crystal  symmetry  system  functional  result  observed
Sc$_{3}$TeSe  P2$_{1}$/m  (010) slab, 7.8 Å film  TASK  electron work function 2.9 eV  -
V$_{2}$Mg$_{3}$O$_{8}$  Cmce  Ir$_\text{V}$ center, 1 in 4  SCAN0  calculated largest eigenvalue gap in the neighborhood of the Fermi level 3.832 eV; calculated highest occupied to lowest unoccupied eigenvalue gap 3.832 eV  undoped V2Mg3O8 (Cmce): optical gap = 3.85 eV (fundamental absorption boundary, optical absorption)